| Formula | System | Theory | Remark | AIE [eV] |
|---|---|---|---|---|
| gaseous SnCl3(NHMe) | name: trichloro(methylamido)tin | CCSD(T)//ωB97X-D3(BJ) | not checked against measurements; the ion is at best metastable | 8.94 |
| gaseous GaCl2(NiPr2) | name: dichloro(diisopropylamido)gallium | B2GP-PLYP-D3(BJ)//ωB97X-D3(BJ) | not checked against measurements; the ion is at best metastable | 7.89 |